r2SCAN+U run on AlHMnO4 (Pmn21) finished: largest atomic moment = 2.55 μB, magnetisation = 0.00 T, lead of parallel spins over the best other order = -15 meV per magnetic atom
r2SCAN meta-GGA run on LiLuMgO6W (R3) finished: computed least direct gap = 3.96 eV, computed band gap with spin-orbit coupling = 3.55 eV
r2SCAN meta-GGA run on hexagonal PZr finished: formation energy = -1.56 eV per atom
r2SCAN+U+rVV10 run on Na2MnI4 (Pbam) finished: largest altermagnetic splitting = 0.14 eV, mean altermagnetic splitting = 0.016 eV, lead of the best altermagnetic order over the best other = -0.2 meV per magnetic atom
r2SCAN+U run on FeO6SbV (P42nm) finished: shear modulus = 114 GPa, Young's modulus = 293 GPa
PBEsol+DMFT at 600 K with J = 0.66 eV and a fixed double counting, paramagnetic run on MnNbSi (P-62m), j: 0.66, double counting: fixed, kelvin: 600 finished: paramagnet's gap by DMFT = 0.0 eV, mass enhancement by DMFT = 2.2, electronic heat capacity coefficient γ by DMFT, per formula unit = 20.6 mJ/(mol K²), paramagnet's largest lasting local moment along one axis by DMFT = 1.1 μB, largest instantaneous local moment along one axis by DMFT = 2.20 μB
r2SCAN+U run on Cl4MnNa (P21/c) finished: computed least direct gap = 1.26 eV
r2SCAN meta-GGA run on IrLaSe3 (Pnma) finished: volume = 22.5 Å³ per atom
r2SCAN meta-GGA run on F6MnTh (Cmmm) finished: formation energy = -3.80 eV per atom
r2SCAN meta-GGA run on Co2H6LiTa (P4/mmm) finished: formation energy = -0.07 eV per atom
DFT (PBE) run on distorted rutile CrF2 (P21/c) finished: largest atomic moment = 3.00 μB, magnetisation = 0.00 T, lead of parallel spins over the best other order = -6 meV per magnetic atom [observed: ordered moment 3.96 μB (for Cr, 4.2 K)]
r2SCAN+rVV10 run on AuI2K (I4/mcm) finished: volume = 37.9 Å³ per atom
r2SCAN+rVV10 run on I5Li4Tl (I4/m) finished: density = 4.72 g/cm³, energy above competing phases = 51 meV/atom, cohesive energy = 2.80 eV/atom
r2SCAN meta-GGA run on Cr4GeMnSe8 (F-43m) finished: net magnetic moment = 1.21 μB per atom
r2SCAN+rVV10 run on BeCsO4V (P-3m1) finished: computed least direct gap = 3.58 eV
DD-r2SCANH with spin-orbit coupling run on CsCuCdSe2 (I-4m2) finished: excess of the least direct gap over the band gap by DD-r2SCANH = 0.00 eV